DFT results

MgCdHgTe3 (space group P-4m2, No. 115), Mn_Cd, on 1 of 4 sublattice sites
functional: PBEsol+DMFT
maximum PM-phase persistent d-shell moment: 4.815 Bohr magnetons
largest unscreened (instantaneous) d-shell local moment: 4.835 Bohr magnetons